formula, symmetry, theory, result
Ga₂La₂Si, Cmcm, r²SCAN, Ga 4p orbital occupancy per atom 2.2; DOS-weighted average of E − EF over occupied Ga 4p states -2.54 eV; Si 3p orbital occupancy per atom 2.9; DOS-weighted average of E − EF over occupied Si 3p states -2.26 eV
Sn₂NpKCl₈, P-1, r2SCAN+U, average volume per atom 32 Å³/atom
Y₅Sb₄Te, I4/mmm, r2SCAN+rVV10, electronic density of states at the Fermi level N(EF) 0.20 per eV per atom
InZnBa₃, P2₁/c, r²SCAN, In 5p orbital occupancy per atom 3.2; DOS-weighted average of E − EF over occupied In 5p states -1.15 eV
Re₃FeLa₅O₁₆, P-1, r2SCAN+U, electric field gradient Vzz at Fe 16.0 ×10²¹ V/m²; EFG asymmetry parameter η at the Fe site 0.12
CsTlSe₂H₂, I4/m, r2SCAN+rVV10, electron effective mass m* 0.30 m_e
AlAuSr, P4/nmm, r²SCAN, Im ε_inter at ħω = 0.5 eV 21; Im ε_inter at ħω = 0.75 eV 11; Im ε_inter at ħω = 1 eV 12; Im ε_inter at ħω = 1.25 eV 16; Im ε_inter at ħω = 1.5 eV 15; Im ε_inter at ħω = 2 eV 16
Mg₃YCs₂F₁₂, R-3m, r²SCAN, average partial charge on cesium by Bader partitioning 0.95 e; average partial charge on yttrium by Bader partitioning 2.39 e; average partial charge on magnesium by Bader partitioning 1.79 e; average partial charge on fluorine by Bader partitioning -0.81 e
Ga₂Bi₂Cs₂O₇, P-3m1, r²SCAN, "Ga 4s orbital occupancy per atom 0.5; gallium 4s band centre (filled states only, valence band top at zero) -4.90 eV; Ga 4p orbital occupancy per atom 0.8; gallium 4p band centre (filled states only, valence band top at zero) -2.66 eV; O 2p orbital occupancy per atom 5.0; oxygen 2p band centre (filled states only, valence band top at zero) -1.32 eV"
In₅Sr₄Ge₂, P2/m, r²SCAN, real part of the dielectric function at 633 nm -1.2; ε2 at 633 nm 15
AuCaBaN, Cmcm, r²SCAN, ∂Eg/∂p 4.5 meV/GPa; computed volumetric deformation potential of the energy gap -0.21 eV; computed volume deformation potential of the minimum direct band gap -0.28 eV; modulus of hydrostatic compression 46.2 GPa
In₄Sr₃Ba₂, P-3m1, r²SCAN, Ba 5p orbital occupancy per atom 6.0; DOS-weighted average of E − EF over occupied Ba 5p states -14.14 eV; In 5s orbital occupancy per atom 1.6; DOS-weighted average of E − EF over occupied In 5s states -5.15 eV; In 5p orbital occupancy per atom 2.8; DOS-weighted average of E − EF over occupied In 5p states -1.18 eV
InYLa, I4mm, r²SCAN, minimum yttrium–indium bond distance d_min 3.22 Å; minimum lanthanum–indium bond distance d_min 3.47 Å
MoTlKCl₆, P-31c, r2SCAN+U+rVV10 shifted to the HSE06 gap, refractive index extrapolated to infinite wavelength 1.93; high-frequency relative permittivity 3.74; n(589 nm) 2.08; static electronic birefringence 0.023; birefringence at 589 nm 0.046; direct optical absorption onset E_onset at 1 μm⁻¹ 2.22 eV
Sn₃NiY₂, Cm, r²SCAN, Sn 5p orbital occupancy per atom 2.8; DOS-weighted average of E − EF over occupied Sn 5p states -2.93 eV
Ga₃Zn₉W₂, P-3m1, r²SCAN, average partial charge on tungsten by Bader partitioning 0.05 e; average partial charge on zinc by Bader partitioning 0.01 e; average partial charge on gallium by Bader partitioning -0.07 e
Ga₂Te₃ (gallium(III) telluride), Cm, r2SCAN+rVV10, electronic density of states at the Fermi level N(EF) 0.24 per eV per atom
PtSc, Cmcm, r²SCAN, scandium 3d density of states at the Fermi energy per eV per scandium atom 0.58; platinum 5d density of states at the Fermi energy per eV per platinum atom 0.11
CuPSe3, P42/mnm, HSE, computed bandgap energy 1.5 eV
KCoCO₇P, P-1, r2SCAN+U, effective electron mass along a direction 4° from [010] 0.53 m_e; electron effective mass at 7° from the a axis 8.1 m_e
Al₂Pt₄HfSc, P-6m2, r²SCAN, N(EF) including spin-orbit coupling 0.55 per eV per atom; cohesive energy Ec including the spin-orbit interaction 5.95 eV atom⁻¹
SrNiRhSb2, P4/nmm, r²SCAN, strontium 4d density of states at the Fermi energy per eV per strontium atom 0.39; nickel 3d density of states at the Fermi energy per eV per nickel atom 0.69; rhodium 4d density of states at the Fermi energy per eV per rhodium atom 0.54; antimony 5s density of states at the Fermi energy per eV per antimony atom 0.055; antimony 5p density of states at the Fermi energy per eV per antimony atom 0.39
CdCu₂SiSeS₃, Cm, r²SCAN, single-crystal elastic constant C46 -0.4 GPa
InAg₃F₈, P1, r²SCAN, hole mass along an axis tilted 5° from [10−1] 0.89 m_e; hole mass along an axis tilted 17° from [101] 3.0 m_e